## the reaction MoCp2Cl2* → MoCp2Cl* + Cl* on Mo(110) precovered with 6.8 Cl per nm², 1.75 nm² cell
harmonic transition-state theory on optB88-vdW//rev-vdW-DF2 results
remark: the same calculation in rev-vdW-DF2 missed its lab check on clean surfaces' barriers; an adsorbed state may be short-lived; no saddle, as the path falls straight to the products; may be too fast, as any rise to the separated fragments isn't counted
log10 of the forward rate constant in s⁻¹ at 200 °C: 10.1
log10 of the forward rate constant in s⁻¹ at 300 °C: 10.5
log10 of the forward rate constant in s⁻¹ at 400 °C: 10.8

## reaction RhCp(CO)2* + O* → Rh(cyclo[CCHCHCHCH])(CO)2* + OH* on Rh(100)
harmonic transition-state theory on RPBE//rev-vdW-DF2 results
remark: an adsorbate's ring lies on the surface, and has nearly left its metal
log10 of the forward rate coefficient in s⁻¹ per surface site at 200 °C, for unit coverages of the reactants: 4.3
log10 of the forward rate coefficient in s⁻¹ per surface site at 300 °C, for unit coverages of the reactants: 5.8
log10 of the forward rate coefficient in s⁻¹ per surface site at 400 °C, for unit coverages of the reactants: 6.9
base-10 logarithm of the per-site reverse rate constant in s⁻¹ at 300 °C and unit coverages: -1.3

## reaction Ir(hfac)(CO)2* → Ir(hfac)(CO)* + CO* on Ir(211) precovered with 1.1 hfac per nm², 1.82 nm² cell, hfac: hexafluoroacetylacetonate
harmonic transition-state theory on r2SCAN+rVV10//rev-vdW-DF2 results
remark: the same calculation in rev-vdW-DF2 missed its lab check on clean surfaces' barriers; may be too fast, as any rise to the separated fragments isn't counted
log10 of the forward rate constant in s⁻¹ at 200 °C: 12.6
log10 of the forward rate constant in s⁻¹ at 300 °C: 12.6
log10 of the forward rate constant in s⁻¹ at 400 °C: 12.6
log10 of the probability of reaction per impinging gas molecule at 300 °C, provided the layer does not block it: 0.0